Calculated properties

With r2SCAN, we obtain for Ga2 S4 Sr1(0 1 1) in #70 (S-terminated, with 3 S beneath) an averaged surface energy E_surf of 0.48 J m⁻², an ESS − EV (filled surface states) of 0.59 eV and a directionally averaged mean tensile surface stress f of 0.7 N/m.

With r2SCAN, we obtain for Ge2 Ni1 Y3 Zn3(0001) in #189 (Zn3Ge2-terminated, with Y3Ni beneath and, on the other side, Y3Ni-terminated, with Zn3Ge2 beneath) an averaged surface energy E_surf of 1.78 J m⁻² and a directionally averaged mean tensile surface stress f of 0.5 N/m.

Calculations on Co2 Fe1 Ge2(1 0 1) in #51 (terminated by half a plane of Ge, with FeCo beneath and, on the other side, terminated by half a plane of Ge, with Ge and Co beneath) with r2SCAN yield an averaged surface energy E_surf of 1.82 J m⁻² and a directionally averaged mean tensile surface stress f of 0.9 N/m.

With r2SCAN, we obtain for the (10-10) surface of Y6MnSi2S14 in P3 (ending in half a plane of Mn over S) an averaged surface energy E_surf of 0.75 J m⁻² and a directionally averaged mean tensile surface stress f of 0.2 N/m.

With r2SCAN, we obtain for D024 ZrPt3(10-11) in #194 (ZrPt-terminated, with ZrPt3 beneath and, on the other side, terminated by 2 Pt, with ZrPt3 beneath) an averaged surface energy E_surf of 2.21 J m⁻² and a directionally averaged mean tensile surface stress f of 3.2 N/m.

Calculations on Ca1 P2 Pd5(0 1 1) in #71 (Ca-terminated, with Pd beneath and, on the other side, Pd-terminated, with P beneath) with r2SCAN yield an averaged surface energy E_surf of 1.30 J m⁻² and a directionally averaged mean tensile surface stress f of 1.8 N/m.

Calculations on Al8 Cu4 Y1(1 0 1) in #139 (terminated by half a plane of Al, with Al and Cu2Al2 beneath and, on the other side, terminated by half a plane of Al, with YCu2Al2 beneath) with r2SCAN yield an averaged surface energy E_surf of 1.28 J m⁻² and a directionally averaged mean tensile surface stress f of 1.9 N/m.

Calculations on Cu1 Mn2 Ti3(0 0 1) in #123 (Ti-terminated, with Mn, Ti and Mn beneath and, on the other side, Cu-terminated, with Ti beneath) with r2SCAN yield an averaged surface energy E_surf of 1.83 J m⁻² and a directionally averaged mean tensile surface stress f of 3.6 N/m.

With r2SCAN, we obtain for Pd1 Y2(1 0 0) in #62 (terminated by half a plane of Y, with Y beneath and, on the other side, terminated by half a plane of Y, with Y and Pd beneath) an averaged surface energy E_surf of 1.22 J m⁻² and a directionally averaged mean tensile surface stress f of 1.8 N/m.

With r2SCAN, we obtain for L21 Ni2MnIn(1 1 1) (terminated by half a plane of Ni, with Mn beneath and, on the other side, terminated by half a plane of Ni, with In beneath) an averaged surface energy E_surf of 1.77 J m⁻² and a directionally averaged mean tensile surface stress f of 2.2 N/m.

Calculations on the (110) surface of Y2MgGe2 in P4/mbm (ending in 2 Mg over Y and, on the other side, ending in Y over Ge) with r2SCAN yield an averaged surface energy E_surf of 1.46 J m⁻² and a directionally averaged mean tensile surface stress f of 0.9 N/m.

With r²SCAN+U, we obtain for Co1 Mg1 O12 P4(1 1 -1) in #15 (O-terminated, with Mg, O, PO2, O, O, P2O (out of P2O2) and O beneath and, on the other side, terminated by O (out of P2O2), with P, O, O, O and 2 O beneath) an averaged surface energy E_surf of 0.75 J m⁻², an ESS − EV (filled surface states) of 0.60 eV, an energy of the lowest unoccupied surface state below the CBM of 0.28 eV and a directionally averaged mean tensile surface stress f of 0.7 N/m.

Calculations on the (10-11) surface of Zr3TiZn8 in R3m (ending in Zn over Zr, 3 Zn, Zr, Zn and Ti and, on the other side, ending in Zr over 3 Zn and Ti) with r2SCAN yield an averaged surface energy E_surf of 1.69 J m⁻² and a directionally averaged mean tensile surface stress f of 1.3 N/m.

With r2SCAN, we obtain for Al1 Mn4 Zr1(1 1 0) in #216 (ZrMn2Al-terminated, with 2 Mn beneath and, on the other side, terminated by 2 Mn, with ZrMn2Al beneath) an averaged surface energy E_surf of 1.72 J m⁻² and a directionally averaged mean tensile surface stress f of 0.4 N/m.

Calculations on Cu1 In1 S4 Ti1(1 1 0) in #74 (Cu-terminated, with InTiS4 beneath and, on the other side, InTiS4-terminated, with Cu beneath) with r2SCAN yield an averaged surface energy E_surf of 0.45 J m⁻² and a directionally averaged mean tensile surface stress f of 0.7 N/m.

Calculations on melilite Sr2CoGe2O7(1 1 0) (Sr-terminated, with 2 O beneath and, on the other side, GeO-terminated, with 2 O beneath) with r²SCAN+U yield an averaged surface energy E_surf of 1.09 J m⁻², an energy of the lowest unoccupied surface state below the CBM of 0.53 eV and a directionally averaged mean tensile surface stress f of -0.2 N/m.

Calculations on Cd2 Hg1 Mg1 Se4(1 1 0) in #121 (MgHgSe2-terminated, with Cd2Se2 beneath and, on the other side, Cd2Se2-terminated, with MgHgSe2 beneath) with r²SCAN+rVV10 yield an averaged surface energy E_surf of 0.47 J m⁻² and a directionally averaged mean tensile surface stress f of 0.3 N/m.

With r2SCAN, we obtain for the (110) surface of As2O5 in P41212 (ending in 2 O (out of AsO2) over As (out of AsO2) and 2 O) an averaged surface energy E_surf of 1.12 J m⁻² and a directionally averaged mean tensile surface stress f of -0.7 N/m.

With r2SCAN, we obtain for Ge1 Hf1 Ru1(0001) in #189 (Hf3Ge-terminated, with Ru3Ge2 beneath and, on the other side, Ru3Ge2-terminated, with Hf3Ge beneath) an averaged surface energy E_surf of 2.45 J m⁻² and a directionally averaged mean tensile surface stress f of 1.8 N/m.

Calculations on In1 Ru4 Zr3(0001) in #166 (In-terminated, with Ru beneath and, on the other side, Ru-terminated, with Zr beneath) with r2SCAN yield an averaged surface energy E_surf of 2.24 J m⁻² and a directionally averaged mean tensile surface stress f of 2.5 N/m.

With r²SCAN+U, we obtain for O7 Sc3 W1(1 1 0) in #20 (terminated by half a plane of O, with 2 O and O beneath and, on the other side, terminated by half a plane of O, with 2 O, 2 Sc, 2 Sc, 2 O, 2 O and 2 O beneath) an averaged surface energy E_surf of 0.96 J m⁻², an ESS − EV (filled surface states) of 0.39 eV and a directionally averaged mean tensile surface stress f of 2.1 N/m.

Calculations on the (10-11) surface of Zr2V3Ru in P63/mmc (ending in ZrV over Ru and, on the other side, ending in Zr over 2 V) with r2SCAN yield an averaged surface energy E_surf of 2.53 J m⁻² and a directionally averaged mean tensile surface stress f of 0.8 N/m.

Calculations on Co1 La1 Si3(0 0 1) in #107 (La-terminated, with Si beneath and, on the other side, Co-terminated, with 2 Si beneath) with r2SCAN yield an averaged surface energy E_surf of 1.67 J m⁻² and a directionally averaged mean tensile surface stress f of 0.5 N/m.

With r2SCAN, we obtain for the (112) surface of Cu2MgSiSe2S2 in Fmm2 (ending in MgSiSeS over Cu2SeS and, on the other side, ending in Cu2SeS over MgSiSeS) an averaged surface energy E_surf of 0.55 J m⁻², an ESS − EV (filled surface states) of 0.24 eV, an energy of the lowest unoccupied surface state below the CBM of 0.77 eV and a directionally averaged mean tensile surface stress f of 0.5 N/m.

Calculations on Bi10 Ca11(1 0 1) in #139 (Ca-terminated, with 2 Bi beneath and, on the other side, terminated by 2 Ca, with 2 Bi beneath) with r²SCAN+rVV10 yield an averaged surface energy E_surf of 0.66 J m⁻² and a directionally averaged mean tensile surface stress f of 1.1 N/m.

Calculations on Pb1 Pd1 Yb1(10-10) in #189 (Pb1 Pd1 Yb1-terminated, with Pb beneath and, on the other side, Pb-terminated, with Pd beneath) with r2SCAN yield an averaged surface energy E_surf of 0.97 J m⁻² and a directionally averaged mean tensile surface stress f of 0.9 N/m.

With r²SCAN+rVV10, we obtain for La2 Sb1(1 0 1) in #139 (La-terminated, with La and Sb beneath and, on the other side, La-terminated, with Sb beneath) an averaged surface energy E_surf of 1.07 J m⁻² and a directionally averaged mean tensile surface stress f of 1.2 N/m.

With r²SCAN+rVV10, we obtain for Ag2 Ge1 Hg1 S1 Te3(1 1 0) in #8 (terminated by half a plane of Hg, with Te beneath) an averaged surface energy E_surf of 0.37 J m⁻² and a directionally averaged mean tensile surface stress f of 0.1 N/m.

Calculations on Al8 Er1 Fe4(1 1 0) in #139 (terminated by 2 Fe, with 2 Al beneath and, on the other side, terminated by 2 Al, with 2 Al and ErFe2 beneath) with r2SCAN yield an averaged surface energy E_surf of 2.00 J m⁻² and a directionally averaged mean tensile surface stress f of 0.9 N/m.

Calculations on Ag1 Al5 S8(1 0 0) in #216 (terminated by half a plane of Ag, with 2 S beneath) with r2SCAN yield an averaged surface energy E_surf of 0.42 J m⁻² and a directionally averaged mean tensile surface stress f of 1.6 N/m.

With r²SCAN+rVV10, we obtain for Al4 Ba7 Sb9(1 1 0) in #59 (Ba-terminated, with Sb beneath and, on the other side, Al-terminated, with Sb beneath) an averaged surface energy E_surf of 0.68 J m⁻² and a directionally averaged mean tensile surface stress f of 0.2 N/m.

With r2SCAN, we obtain for Al1 Nb5 Sn2(1 1 0) in #140 (Nb2Sn2-terminated, with 2 Nb beneath and, on the other side, terminated by 2 Nb, with Sn beneath) an averaged surface energy E_surf of 1.95 J m⁻² and a directionally averaged mean tensile surface stress f of 3.1 N/m.